Calculated properties

W_3 adsorbed on F-covered α-cristobalite SiO2(101) (4.9 F/nm²), lowest-energy flat-lying configuration
functional: r2SCAN+rVV10
remark: the flat form isn't level
shortest W-W distance within the cluster: 2.25 Å
shortest distance to a surface F atom: 2.17 Å
net Bader charge on the cluster: 0.85 e
net Hirshfeld spin moment on the cluster: 0.0 μB
adhesion energy against the free cluster frozen in this shape (positive if bound): 1.54 eV

a single Al adatom on bare Si(100), with buckled dimers (p(2×2))
functional: HSE06//r2SCAN+rVV10
remark: the same calculation in r2SCAN+rVV10 missed its lab check on barriers; may depend on the cell and k-mesh
hopping diffusion barrier in the easiest direction: 0.188 eV
hopping diffusion barrier in the second easiest direction: 0.648 eV

amorphous Ga-Zn oxide (Ga:Zn = 1:5), Zn atom (bonded to 4 O at 1.91 to 2.04 Å), defect-free, quenched sample 1
functional: HSE06 on r2SCAN geometries
remark: such values missed their lab check; a learned potential made the glass
quadrupole coupling C_Q of ⁶⁷Zn: 18.7 MHz

isolated system of one neutral sodium atom and one neutral barium atom, energies in the center-of-mass system, collision at zero impact parameter, lowest state found
functional: scalar-relativistic Hartree-Fock
remark: not checked against measurements
distance of closest approach (at 1 eV): 2.873 Å
distance of closest approach (at 3 eV): 2.281 Å
distance of closest approach (at 10 eV): 1.787 Å
distance of closest approach (at 30 eV): 1.410 Å
distance of closest approach (at 100 eV): 1.031 Å
distance of closest approach (at 300 eV): 0.774 Å

gas-phase dissociation Mg(OMe)⁺ → Mg + OCH3⁺ (rearranged)
functional: ωB97M-V//ωB97X-D3(BJ)
remark: not checked against measurements
dissociation energy at 0 K: 2.13 eV

cubic iridium [No. 225], C-O pair (interstitial C and O off-centre on a vacant Ir site), 108-site supercell, C–O distance 4.39 Å, no shared host neighbors, C coordinated by 6 Ir and O by 3 Ir
functional: DFT-r2SCAN
change in the relaxation volume on pairing: 0.1 Å³
largest displacement of a host atom: 0.13 Å
Bader charge of C: -0.62 e
shortest C-Ir distance: 2.01 Å
Bader charge of O: -0.79 e
shortest O-Ir distance: 2.00 Å

reactant complex of the gas-phase reaction MoH2Cp2 + Si(OH)(OSiH3)3 → MoHCp2(OH) + SiH(OSiH3)3, singlet; second reactant: a molecular model of a lone silanol; surface modeled: silica
functional: PBE0-D3(BJ)//ωB97X-D3(BJ)
remark: not checked against measurements
enthalpy at 298 K relative to the separated reactants: -50.9 kJ/mol

Ti2InC MAX phase, no grain boundaries, completely diffuse surface scattering, orientation average
functional: r2SCAN + a Boltzmann size-effect model
remark: not checked against measurements; its bulk resistivity comes from a calculation that missed its lab check
thin-film resistivity at 295 K (5 nm thick): 56.5 μΩ cm
thin-film resistivity at 295 K (10 nm thick): 39.2 μΩ cm
thin-film resistivity at 295 K (20 nm thick): 29.7 μΩ cm
thin-film resistivity at 295 K (50 nm thick): 23.7 μΩ cm

the gas-phase reaction Fe(dmap)2 + H2O → Fe(OH)(dmap) + Hdmap, dmap: 1-dimethylamino-2-propoxo
functional: ωB97M-V//PBE0-D3(BJ)
remark: not checked against measurements; a ground state's spin is unsure
reaction enthalpy at 298 K: 59.8 kJ/mol
Gibbs energy of reaction at 298 K and 1 bar: 41 kJ/mol
Gibbs energy of reaction at 500 K and 1 bar: 27 kJ/mol
Gibbs energy of reaction at 700 K and 1 bar: 13 kJ/mol

Hf-doped InGaZnO4 (R3m, 11.1% of Ga sites substituted, 1.4×10²¹ cm⁻³), ordered uncharged dopants in a crystal with separate gallium and zinc layers, r2SCAN-optimized lattice of the undoped material, spin-orbit effects ignored
functional: LAK on r2SCAN geometries
remark: not checked against measurements
number of free electrons per dopant: 1

amorphous In-Ga-Zn-O (In:Ga:Zn = 10:1:1), In atom (bonded to 5 O; 3.89 Å from the defect) at interstitial H (charge +1; as a hydroxyl; nearest metals Ga at 2.4 Å, In at 2.6 Å, In at 2.9 Å, In at 3.1 Å and In at 3.3 Å)
functional: LAK on r2SCAN geometries
remark: such values missed their lab check, which had only other elements; a learned potential made the glass; includes a lasting rearrangement of the glass
quadrupole coupling C_Q of ¹¹⁵In: -153 MHz

4H-silicon carbide [No. 186], interstitial P (P_i)
functional: r2SCAN with HSE06 band edges
remark: a lower state may be missing; an unsure finite-size correction; such peaks were too low in GaN
emission peak if radiative (electron capture at charge +3): 0.98 eV